First-principles data

1. Ga₃InPSb₃ [#160]: rSCAN (remark: doubtful: it includes the strain energy of another functional's geometry) enthalpy of formation -0.23 eV per atom
2. PtTl₂Br₂Cl₄ [#139]: DFT (LDA) (remark: doubtful: it includes the strain energy of another functional's geometry) enthalpy of formation -0.89 eV per atom